DFT results

We ran DFT (PBE) on GeSi2N4 in Cc (+1.6% uniaxial strain along [100], other dimensions held) and found that its mean distance to the nearest neighbour is 1.771 Å, its shortest distance from Si to its first shell of neighbours is 1.737 Å and its longest distance from Si to its first shell of neighbours is 1.797 Å.
We ran DFT (PBE) on Li2 O6 Te1 Zr1 in R3, rhombohedral ((0001) biaxial strain, ε_∥ = +1.6%, ε_⊥ = 0) and found that its mean distance to the nearest neighbour is 1.990 Å, its shortest distance from Li to its first shell of neighbours is 2.062 Å and its longest distance from Li to its first shell of neighbours is 2.066 Å.
We ran DFT (PBE) on Ba2TiSnO6 in P4/mmm (-3% biaxial strain in the (110) plane, other dimensions held) and found that its mean distance to the nearest neighbour is 2.150 Å, its shortest distance from Ti to its first shell of neighbours is 1.916 Å and its longest distance from Ti to its first shell of neighbours is 2.029 Å.
When Al1 N1 in P63mc, hexagonal (constrained to the NbN lattice) is calculated with DFT (PBE), the mean distance to the nearest neighbour is 1.903 Å and the mean distance from the Al site to its 4 nearest neighbours is 2.057 Å.
We ran DFT (PBEsol) on a nanosheet of Ga1 Te2 Tl1 (uniaxial ΔL/L_0 = -0.75% along the in-plane direction orthogonal to a shortest lattice vector) and found that its mean distance to the nearest neighbour is 2.690 Å, its height between the outermost atoms is 5.341 Å, its shortest distance from Te to its first shell of neighbours is 2.700 Å, its longest distance from Te to its first shell of neighbours is 2.849 Å and its transverse strain in the plane is 0.190 %.
When Co3 Ge2 Hf3 Si1 in P-6, hexagonal (constrained to the Ti3Co3Ge2Si lattice) is calculated with DFT (PBEsol), the mean distance to the nearest neighbour is 2.409 Å and the mean distance from the Hf site to its 15 nearest neighbours is 2.832 Å.
We ran DFT (PBE) on Fe1 La2 O6 Sc1 in R-3, rhombohedral (under uniaxial strain of +3% in the [0001] direction, other dimensions fixed) (remark: doubtful: the cells may be in different spin or electronic states, so their differences needn't come from the stated change) and found that its mean distance to the nearest neighbour is 2.079 Å, its shortest distance from La to its first shell of neighbours is 2.397 Å and its longest distance from La to its first shell of neighbours is 2.397 Å.
We ran DFT (r2SCAN) on Al8 In2 P5 Sb5 in Cm, monoclinic (under uniaxial strain of +4.5% in the [010] direction, other dimensions fixed) and found that its mean distance to the nearest neighbour is 2.494 Å, its shortest distance from In to its first shell of neighbours is 2.585 Å and its longest distance from In to its first shell of neighbours is 2.822 Å.
When Ni3 Sb1 Sn3 in Cm, monoclinic ((100) biaxial strain, ε_∥ = +1.5%, ε_⊥ = 0) is calculated with DFT (PBE), the mean distance to the nearest neighbour is 2.639 Å, the shortest distance from Sn to its first shell of neighbours is 2.572 Å and the longest distance from Sn to its first shell of neighbours is 3.049 Å.
We ran r2SCAN+D3(BJ) on Re1 S8 V2 W1 in Pmm2, orthorhombic (constrained to the WMo2ReS8 lattice) and found that its mean distance to the nearest neighbour is 2.358 Å and its mean distance from the V site to its 6 nearest neighbours is 2.353 Å.
When Ag3 Cd3 Sn2 in Pmm2, orthorhombic (+1.5% shear, axes [001] and [100]) is calculated with DFT (PBEsol), the mean distance to the nearest neighbour is 2.897 Å, the shortest distance from Sn to its first shell of neighbours is 2.996 Å and the longest distance from Sn to its first shell of neighbours is 3.463 Å.
We ran DFT (PBEsol) on PtNi3 in Pmmm (+2.4% uniaxial strain along [010], other dimensions held) and found that its mean distance to the nearest neighbour is 2.485 Å, its shortest distance from Ni to its first shell of neighbours is 2.427 Å and its longest distance from Ni to its first shell of neighbours is 2.681 Å.
We ran DFT (PBEsol) on Mo1 W4 in C2/m, monoclinic ((100) biaxial strain, ε_∥ = +2.4%, ε_⊥ = 0) and found that its mean distance to the nearest neighbour is 2.734 Å, its shortest distance from Mo to its first shell of neighbours is 2.733 Å and its longest distance from Mo to its first shell of neighbours is 2.802 Å.
When C4 Ge3 Si5 in Pm, monoclinic ((100) biaxial strain, ε_∥ = +2.4%, ε_⊥ = 0) is calculated with DFT (r2SCAN), the mean distance to the nearest neighbour is 1.965 Å, the shortest distance from Si to its first shell of neighbours is 1.856 Å and the longest distance from Si to its first shell of neighbours is 2.504 Å.
We ran DFT (PBE) on a nanosheet of Pt1 Te2 (uniaxial strain ε_xx = +0.75%, x ∥ shortest lattice vector) and found that its mean distance to the nearest neighbour is 2.715 Å, its height between the outermost atoms is 2.785 Å, its shortest distance from Te to its first shell of neighbours is 2.715 Å, its longest distance from Te to its first shell of neighbours is 2.721 Å and its transverse strain in the plane is -0.209 %.
We ran DFT (PBEsol) on a nanosheet of Cl4 Mn1 Ni1 (constrained to the CdNiCl4 lattice) and found that its mean distance to the nearest neighbour is 2.420 Å, its height between the outermost atoms is 2.621 Å and its mean distance from the Mn site to its 6 nearest neighbours is 2.525 Å.